Computed values

r²SCAN+rVV10 predicts that polar orthorhombic (Pca21) Hf0.5Zr0.5O2 with Mn on 9.38% of the cation sites and compensating vacancies on 4.69% of the O sites (stress-free, one quasi-random Zr15Hf14Mn3O61 cell) has a mean Bader charge of Mn of 1.52 e, a mean Bader charge of Hf of 2.71 e, a mean Bader charge of Zr of 2.69 e and a mean Bader charge of O of -1.36 e.